r²SCAN+rVV10 predicts that glassy Hf0.55Ta0.45O2.23 (remark: a learned potential made the glass) has an average Z*(Hf) of 5.17 e, an average Z*(O) of -2.47 e and an average Z*(Ta) of 5.92 e.
r²SCAN+rVV10 gives glassy Sb0.16S0.84 (remark: a learned potential made the glass) an average Z*(S) of -0.50 e and an average Z*(Sb) of 2.63 e.
r²SCAN+rVV10 predicts that amorphous Bi61Al32Ta7 oxide (remark: a learned potential made the glass) has an average Z*(Al) of 2.89 e, an average Z*(Bi) of 3.89 e, an average Z*(O) of -2.38 e and an average Z*(Ta) of 6.11 e.
r²SCAN+rVV10 gives amorphous Sn71W16Mg13 oxide (remark: a learned potential made the glass) an average Z*(Mg) of 2.24 e, an average Z*(O) of -2.02 e, an average Z*(Sn) of 4.16 e and an average Z*(W) of 5.20 e.
r²SCAN+rVV10 predicts that amorphous Si68B22Mg10 oxide (remark: a learned potential made the glass; the cells have voids) has an average Z*(B) of 2.21 e, an average Z*(Mg) of 2.00 e, an average Z*(O) of -1.60 e and an average Z*(Si) of 3.20 e.
r²SCAN+rVV10 predicts that glassy aluminum magnesium yttrium oxynitride (Mg/(Al+Mg+Y) = 0.29, Y/(Al+Mg+Y) = 0.2, N/(N+O) = 0.11) (remark: a learned potential made the glass) has an average Z*(Al) of 2.59 e, an average Z*(Mg) of 2.01 e, an average Z*(N) of -2.27 e, an average Z*(O) of -2.00 e and an average Z*(Y) of 3.59 e.
r²SCAN+rVV10 predicts that glassy Ti0.43Nb0.36Ta0.21O2.29 (remark: a learned potential made the glass) has an average Z*(Nb) of 6.54 e, an average Z*(O) of -2.60 e, an average Z*(Ta) of 6.60 e and an average Z*(Ti) of 5.31 e.
r²SCAN+rVV10 predicts that glassy Hf0.5W0.27Ba0.23O2.04 (remark: a learned potential made the glass) has an average Z*(Ba) of 2.91 e, an average Z*(Hf) of 4.77 e, an average Z*(O) of -2.15 e and an average Z*(W) of 4.94 e.
r²SCAN+rVV10 predicts that glassy Ta0.6La0.23Al0.17O2.1 (remark: a learned potential made the glass) has an average Z*(Al) of 3.15 e, an average Z*(La) of 4.39 e, an average Z*(O) of -2.34 e and an average Z*(Ta) of 5.63 e.
r²SCAN+rVV10 gives glassy Zr0.43Si0.29Y0.28O1.86 (remark: a learned potential made the glass) an average Z*(O) of -2.22 e, an average Z*(Si) of 3.44 e, an average Z*(Y) of 3.82 e and an average Z*(Zr) of 4.84 e.
r²SCAN+rVV10 gives glassy Al0.66Zr0.34O1.67 (remark: a learned potential made the glass) an average Z*(Al) of 2.90 e, an average Z*(O) of -2.10 e and an average Z*(Zr) of 4.71 e.
r²SCAN+rVV10 predicts that glassy Bi0.39Al0.21W0.1Te0.3O1.8 (remark: a learned potential made the glass) has an average Z*(Al) of 3.02 e, an average Z*(Bi) of 4.15 e, an average Z*(O) of -2.16 e, an average Z*(Te) of 3.88 e and an average Z*(W) of 4.88 e.
r²SCAN+rVV10 predicts that glassy In0.44Ga0.28Zn0.28Ox (remark: a learned potential made the glass) has an average Z*(Ga) of 2.92 e, an average Z*(In) of 3.24 e, an average Z*(O) of -2.09 e and an average Z*(Zn) of 2.12 e.
r²SCAN+rVV10 gives glassy Sn0.13Ge0.18Sb0.06Se0.63 (remark: a learned potential made the glass) an average Z*(Ge) of 2.50 e, an average Z*(Sb) of 3.19 e, an average Z*(Se) of -1.62 e and an average Z*(Sn) of 2.96 e.
r²SCAN+rVV10 predicts that amorphous Si66B34 oxide (remark: a learned potential made the glass) has an average Z*(B) of 2.25 e, an average Z*(O) of -1.57 e and an average Z*(Si) of 3.23 e.
r²SCAN+rVV10 predicts that amorphous Al53Y47 oxynitride with 35% N (remark: a learned potential made the glass) has an average Z*(Al) of 2.54 e, an average Z*(N) of -2.60 e, an average Z*(O) of -2.28 e and an average Z*(Y) of 3.62 e.